DFT results

wurtzite AlN(0001) film sandwiched between Ti-terminated TiN(111) electrodes under short-circuit conditions, 8 cation planes thick, rock-salt TiN strained to fit the film, abrupt single-domain model, with 1/3 N removed for each outermost cation at its top interface, polarized away from the top interface / r2SCAN+rVV10 (remark: the same calculation in HSE06 missed its lab check) / electron Schottky barrier height with polarization pointing away from the interface 1.21 eV / conduction-band offset from the electrode Fermi level (P toward the interface) 2.48 eV / depth of the valence-band maximum below the electrode Fermi level (P away from the interface) 3.76 eV / hole barrier Φ_h at the interface with positive bound polarization charge 2.48 eV
(111)-oriented polar orthorhombic HfO2 (space group Pca2_1) between short-circuited (0001)-oriented ruthenium electrodes, 6 cation planes thick, hcp Ru strained to fit the film, abrupt single-domain model, polarization counted from cubic fluorite, with 1/2 O added for each outermost cation at its top interface, polarized away from the top interface / HSE06 band edges on the r2SCAN+rVV10 line-up (remark: this method missed its lab check) / electron Schottky barrier height with polarization pointing away from the interface 3.10 eV / conduction-band offset from the electrode Fermi level (P toward the interface) 2.76 eV / depth of the valence-band maximum below the electrode Fermi level (P away from the interface) 2.99 eV / hole barrier Φ_h at the interface with positive bound polarization charge 3.32 eV